First-principles data

When rhombohedral Hg2 Mg1 Te4 Zn1 (R3m) is calculated with HSE06, the computed bandgap is 0.8 eV.
We ran r2SCAN on rhombohedral ordered Mo0.5W0.5B2 (R-3m) (R-3m-ordered, unlike-pair fraction 14%) and found that its ΔHf is -0.4 eV atom⁻¹.
When monoclinic Au2 Cd1 Se3 Si1 Te1 (Cm) is calculated with PBEsol, the ΔHf is -0.2 eV atom⁻¹.
We ran rev-vdW-DF2 on Lu2AsTe (P63/mmc) and found that its computed bandgap is 0.0 eV.
We ran HSE06+D3 on Si2H2Cl4 (P21/c) (at 4 GPa) (remark: without LO-TO splitting) and found that its maximum zone-center phonon frequency (no LO-TO splitting) is 2351 1/cm.
When hexagonal Ag2 Co1 Ni1 (P-6m2) is calculated with EAM (force field), the lowest optical-branch frequency at the BZ center (negative for an imaginary mode) is 33.84 1/cm.
When SrCaNb2O6 (Pmn21) (+2.25% uniaxial strain along [010]) is calculated with LDA, the D(E) averaged from about 0.4 eV below to about 0.4 eV above EF is 0.302 states/eV per atom.
When trigonal C2 Nb1 Si1 (P3m1) is calculated with WC, the D(E) averaged from about 0.4 eV below to about 0.4 eV above EF is 0.350 states/eV per atom.
When cubic Au2 Cu1 In1 (Fm-3m) is calculated with PBEsol, the ΔHf is -0.1 eV atom⁻¹.
When C3IN (P21/m) (at 3 GPa) is calculated with HLE16, the electron effective mass m* is 1.03 m₀.
We ran HSE06+D3 on C9H3Cl2NO2S (C2/c) and found that its d_min(C–first shell) is 1.076 Å and its largest C–ligand distance in the first coordination shell is 1.415 Å.
When Sc2In2P3F3 (C2) (-1.5% uniaxial strain along [010]) is calculated with HSE06, the computed bandgap is 1.2 eV.
When rhombohedral Co2 Hg1 Rh1 Sc4 (R-3m) ((0001) in-plane biaxial strain of -1.2%) is calculated with r2SCAN, the magnetic moment per atom is 0.2 μB per atom.
We ran r2SCAN on cubic Co4 Fe4 Ga4 Nb1 Ta3 (P-43m) ((111) in-plane biaxial strain of -1.5%) and found that its D(E) averaged from about 0.4 eV below to about 0.4 eV above EF is 0.470 states/eV per atom, its near-EF spin polarization is 73.74 % and its maximum spin magnetic moment on a single atom is 0.706 μB.
When Y2TiN3 (Cmmm) is calculated with HSE06, the average volume per atom is 13 A^3/atom.
We ran r2SCAN on orthorhombic Ga1 Pt1 V1 (Cmcm) (uniaxially strained by -3% along [010]) and found that its D(E) averaged from about 0.4 eV below to about 0.4 eV above EF is 0.621 states/eV per atom and its maximum spin magnetic moment on a single atom is 1.764 μB.
We ran PBEsol on tetragonal SiS2 (at 1.5 GPa) and found that its computed lowest direct band-gap energy E_dir is 2.681 eV.
We ran r2SCAN on C5H5Cl3Ti (P21/m) (at 1.5 GPa) (remark: doubtful) and found that its hole conductivity effective mass (directional harmonic mean) is 3.926 m₀.
We ran PBEsol on Nb3W4Mo (P4/mmm) and found that its average volume per atom is 16 A^3/atom.
When monoclinic Co4 Fe1 Ni8 (C2/m) (at 8 GPa) is calculated with r2SCAN, the average volume per atom is 10 A^3/atom.
We ran PBEsol on tetragonal Ge4 Mn1 Ni3 Y2 (P-4m2) and found that its average volume per atom is 16 A^3/atom.
We ran SCAN+rVV10 on tetragonal Cr1 Fe2 Ni5 (I4/mmm) ((001) in-plane biaxial strain of -3%) and found that its magnetic moment per atom is 1.3 μB per atom.
When BeSnGe2As4 (I-42m) is calculated with PET-MAD-S 1.6 (machine-learned potential), the average volume per atom is 24 A^3/atom.
When orthorhombic Al3 As1 In1 Sb3 (Amm2) is calculated with TM, the ΔHf is -0.1 eV atom⁻¹.
When rhombohedral Br3 Cs3 Mo1 O3 (R3) is calculated with HSE06 (remark: doubtful), the electron effective mass m* is 3.43 m₀.
We ran BLYP on Cu2ZnTiS4 (Pmn21) (remark: doubtful: it includes the strain energy of another functional's geometry) and found that its ΔHf is -0.9 eV atom⁻¹.
When rhombohedral Ga4 Ni1 Pt2 Y1 (R-3m) is calculated with SevenNet-l3i5 (machine-learned potential), the Hill shear modulus is 20.70 GPa, the Hill Young's modulus EH is 58.74 GPa, the elastic constant C11 is 169.3 GPa, the elastic constant C12 is 121.9 GPa, the elastic constant C13 is 96.32 GPa and the elastic constant C33 is 136.1 GPa.
We ran PET-MAD-S 1.6 (machine-learned potential) on cubic Mo3 Sb1 (Pm-3n) ((001) in-plane biaxial strain of +1%) and found that its strain-induced change in total energy is 4.416 meV atom⁻¹ and its average of the two in-plane principal stresses (tension taken as positive) is 4.266 GPa.
We ran OFR2 on cubic Mo1 Ta1 (Fd-3m) and found that its average volume per atom is 16 A^3/atom.
When TaNbPt2Se6Te2 (P3m1) is calculated with r2SCAN+rVV10, the computed bandgap is 0.0 eV.
When trigonal Cu2 Sb2 Th1 (P-3m1) ((0001) in-plane biaxial strain of +2.25%) is calculated with HSE06, the D(E) averaged from about 0.2 eV below to about 0.2 eV above EF is 0.065 states/eV per atom.
When tetragonal Au2 Fe2 O5 Se2 Sr3 (I4/mmm) is calculated with LDA, the computed bandgap is 0.0 eV.